Calculated properties

r2SCAN+U run on (021) orthorhombic Fe4Sr4O11 surface (#65), top layer O, then Fe4O5, from the bulk band edges finished: ionization energy = 6.20 eV
DFT-HSE06 run on (100) cubic TiSiO4 surface (#216), top layer half a layer of O, then Si, from the bulk band edges finished: ionization energy = 8.96 eV